PbRbI2Br (space group P4/mmm) was studied in DFT-PBE, where its electron effective mass equals 0.18 electron masses.
TiBi2ZnO6 (space group R3) was studied in DFT-r2SCAN, where its electron effective mass equals 1.36 electron masses.
Within DFT (LDA), Li6O2ClBr (space group P4/mmm) (biaxially strained by +2% in the (001) plane) is found to have an electron effective mass of 0.41 electron masses.
AlB3N2P2 (space group Pmm2) was studied in rev-vdW-DF2, where its electron effective mass equals 0.51 electron masses.
Within DFT (LDA), AlGa2N3 (space group P3m1) (uniaxial strain ε = +3% along [11-20]) is found to have an electron effective mass of 0.21 electron masses.
GaIn3Te2Se2 (space group P3m1) (biaxially strained by -1% in the (0001) plane) was studied in PBE+D3(BJ), where its electron effective mass equals 0.07 electron masses.
AlInO3 (space group R3c) (biaxially strained by +1% in the (10-10) plane) was studied in DFT-PBE, where its electron effective mass equals 0.27 electron masses.
Within DFT-r2SCAN, gamma-TaNO (+1.6% equibiaxial strain in (001), other strain components zero) is found to have an electron effective mass of 1.25 electron masses.
Within PW91, HfFe2PbO6 (space group R3) (remark: doubtful) is found to have an electron effective mass of 8.62 electron masses.
Al2InSc2N5 (space group I4/mmm) (uniaxial strain ε = -2% along [001]) was studied in DFT-PBEsol, where its electron effective mass equals 0.29 electron masses.
Within DFT-PBEsol, Cs2GeSnBr2Cl4 (space group I4/mmm) (remark: doubtful: the gap is so narrow that the bands may be inverted) is found to have an electron effective mass of 0.06 electron masses.
Within DFT-PBE, Sn3PbBa2O9 (space group P4/mmm) is found to have an electron effective mass of 0.17 electron masses.
Within SCAN, β-CrPO4 (space group Cmcm) (remark: not the ground state) is found to have an electron effective mass of 1.15 electron masses.
Within DFT-PBEsol, BiAlSr2O6 (space group Fm-3m) (at p = 9 GPa) is found to have an electron effective mass of 0.22 electron masses.
Within DFT-PBEsol, GaAl6PAs6 (space group Cm) (remark: doubtful) is found to have an electron effective mass of 0.32 electron masses.
Within DFT-PBEsol, GeSnO4 (space group Cmmm) is found to have an electron effective mass of 0.19 electron masses.
Ta3N5 (space group Imm2) (+1.5% biaxial strain in the (001) plane) was studied in GLLB-SC (remark: doubtful), where its electron effective mass equals 2.35 electron masses.
Within DFT-r2SCAN, Zn2SSe (space group P3m1) (biaxially strained by +1% in the (0001) plane) is found to have an electron effective mass of 0.17 electron masses.
Within DFT-PBE, brookite TiO2 (space group Pbca) (-3% uniaxial strain along [001], other dimensions held) is found to have an electron effective mass of 1.49 electron masses. As measured, unstrained TiO2 (anatase, I41/amd) has an electron mass of 1 m_e (approximate).
Within DFT-PBEsol, AlInSb2 (space group P3m1) (remark: doubtful: the gap is so narrow that the bands may be inverted) is found to have an electron effective mass of 0.03 electron masses.
Within GLLB-SC, Ti2Hf2S7Se (space group Cm) is found to have an electron effective mass of 0.50 electron masses.
BAl5As6 (space group Pmm2) was studied in vdW-DF-C09, where its electron effective mass equals 0.32 electron masses.
Cd4Mg2S3Se3 (space group P3m1) (at p = 8 GPa) was studied in DFT-r2SCAN, where its electron effective mass equals 0.19 electron masses.
Within DFT-PBE, Al4As3Sb (space group R3m) (biaxially strained by +3.6% in the (10-10) plane) is found to have an electron effective mass of 0.09 electron masses.